Computed values

formula & symmetry & method & result & measured \\
\hline
NdOsSi3 & I4mm & r²SCAN & ρ 7.78 g/cc; ΔE vs. competing phases 16 meV atom⁻¹; DOS at E$_F$ 0.34 per eV per atom & - \\
CsLuO$_2$ & Pna2$_1$, No. 33 & r2SCAN+rVV10 & ρ 6.29 g/cc; ΔE vs. competing phases 53 meV atom⁻¹; cohesive energy (E$_{coh}$) 5.66 eV/atom & CsLuO2 (phase not stated): density = 7.8 g/cm³ \\
zinc indium selenide (ZnIn$_2$Se$_4$) & I-4, No. 82 & r2SCAN+rVV10 & ρ 5.41 g/cc; ΔE vs. competing phases -19 meV atom⁻¹; cohesive energy (E$_{coh}$) 3.28 eV/atom & density = 5.44 g/cm³ (defect chalcopyrite) \\
LaMo$_2$As$_2$ & Immm, No. 71 & r²SCAN & ρ 7.87 g/cc; ΔE vs. competing phases 236 meV atom⁻¹; cohesive energy (E$_{coh}$) 4.83 eV/atom; DOS at E$_F$ 0.53 per eV per atom & - \\
BaAgGe & P6$_3$/mmc, No. 194 & GGA-PBE & ρ 5.98 g/cc; ΔE vs. competing phases 57 meV atom⁻¹; cohesive energy (E$_{coh}$) 3.12 eV/atom; DOS at E$_F$ 0.99 per eV per atom & - \\
Gd2ScC2I & P-3m1 & r²SCAN & ρ 7.06 g/cc; cohesive energy (E$_{coh}$) 5.50 eV/atom & - \\
thallium uranate (Tl$_2$UO$_4$) & Cmce, No. 64 & r²SCAN & ρ 8.88 g/cc; ΔE vs. competing phases 5 meV atom⁻¹; cohesive energy (E$_{coh}$) 5.27 eV/atom & - \\
BaPtCd & Pnma & r²SCAN & ρ 9.28 g/cc; ΔE vs. competing phases -11 meV atom⁻¹; cohesive energy (E$_{coh}$) 3.64 eV/atom; DOS at E$_F$ 0.32 per eV per atom & - \\
ThTeS & P-62m & r2SCAN+rVV10 & ρ 8.29 g/cc; ΔE vs. competing phases 72 meV atom⁻¹; cohesive energy (E$_{coh}$) 5.88 eV/atom & - \\
ordered GaZrTe$_{0.5}$Se$_{0.5}$ & P4mm, No. 99 & r2SCAN+rVV10 & ρ 7.11 g/cc; ΔE vs. competing phases 72 meV atom⁻¹; cohesive energy (E$_{coh}$) 4.80 eV/atom; DOS at E$_F$ 0.45 per eV per atom & - \\
CsBaInTe$_3$ & P2$_1$/m, No. 11 & LDA & ρ 5.23 g/cc & - \\
SmNi2Si2 & I4/mmm & GGA-PBEsol & ρ 7.19 g/cc; DOS at E$_F$ 0.63 per eV per atom & - \\